Task: estimate the PBEsol+D3(BJ) result for a (001) film of AuBiO2 (about 12 Å thick (on the ordered crystal's own axes), with Sb for the outermost Bi).
Answer: ionization energy 5.12 eV

Q: What does DFT-LDA give for a (112̄0) slab of Ca₂AgAuAs₂ [P6̄m2] (8.8 Å film)?
A: The ionization energy is 4.26 eV.

Task: estimate the BEEF-vdW result for a (100) slab of FrLiMgTe₂ [I4̄m2] (6.9 Å film) (remark: doubtful: the cells may differ in a second way, such as a distortion that only some of them made, so their differences needn't come from the stated change).
Answer: ionization energy 4.50 eV

Q: What does DFT (r2SCAN) give for the (11-20) surface of SrRuNiO6 [P312] (10.0 Å film)?
A: The ionization energy is 6.14 eV.

Task: estimate the DFT (r2SCAN) result for a (100) slab of AlHfNbO₆ [P4₂nm] (7.0 Å film).
Answer: ionization energy 7.72 eV

Q: What does DFT-LDA give for a (100) slab of Cs₂CaCl₂I₂ [I4/mmm] (13.5 Å film)?
A: The ionization energy is 5.50 eV.

Q: What does rev-vdW-DF2 give for a (001) slab of ordered Si₀.₅Sn₀.₅ [Fmmm] (5.5 Å film, hydrogen-capped)?
A: The ionization energy is 5.02 eV.

Q: What does DFT (PBEsol) give for the (100) surface of PuOF [P4/nmm] (3.9 Å film)?
A: The ionization energy is 2.68 eV.

Task: estimate the vdW-DF-C09 result for a (112̄0) slab of HfAuN [R3̄m] (10.5 Å film).
Answer: ionization energy 4.04 eV

Q: What does DFT (r2SCAN) give for a sheet of MnTeMoO6?
A: The ionization energy is 6.44 eV.

Task: estimate the DFT (PBEsol) result for the (100) surface of Al2PAs [Pca21] (13.6 Å film).
Answer: ionization energy 5.47 eV

Task: estimate the hybrid DFT (HSE06) result for a (001) slab of CsHg₂GaTe₄ [I222] (9.4 Å film).
Answer: ionization energy 5.81 eV

Task: estimate the DFT-LDA result for a (100) slab of RbMgSb [P4/nmm] (12.1 Å film).
Answer: ionization energy 3.72 eV

Q: What does r2SCAN+D3(BJ)-ATM give for a (010) slab of InGaAsSb [Cm] (10.8 Å film)?
A: The ionization energy is 4.91 eV.

Q: What does WC give for a (101) slab of AuAlS₂ [P4₂/m] (16.7 Å film)?
A: The ionization energy is 6.04 eV.

Q: What does HISS+SOC give for a (100) slab of BaSrW₂O₈ [I4̄m2] (3.9 Å film)?
A: The ionization energy is 8.83 eV.

Task: estimate the DFT (r2SCAN) result for a (110) slab of IrInO₄ [I4₁md] (9.3 Å film).
Answer: ionization energy 6.33 eV

Task: estimate the DFT (r2SCAN) result for a (110) slab of ordered Hg₀.₅Zn₀.₅Te [I4̄2d] (11.1 Å film).
Answer: ionization energy 5.25 eV

Q: What does HISS give for the (001) surface of CsBH4 [F-43m] (3.6 Å film)?
A: The ionization energy is 7.68 eV.

Task: estimate the DFT (PBEsol) result for a (010) slab of CdZn₂Te₃ [Imm2] (19.7 Å film).
Answer: ionization energy 5.15 eV

Task: estimate the DFT (PBEsol) result for a (110) slab of orthorhombic LaTaO₄ (11.4 Å film).
Answer: ionization energy 5.76 eV

Q: What does hybrid DFT (HSE06) give for a (110) slab of Cs₂KRhF₆ [Fm3̄m] (6.4 Å film)?
A: The ionization energy is 5.76 eV.

Q: What does HSEsol give for chlorine replacing selenium (site 2 of 2) in a sheet of Mo₄S₅Se₂Te (1 in 8) (remark: doubtful)?
A: The ionization energy is 4.81 eV.

Q: What does r2SCAN+D3(BJ) give for a sheet of BiSeBr [P3m1] (1 layer) (remark: doubtful)?
A: The ionization energy is 6.42 eV.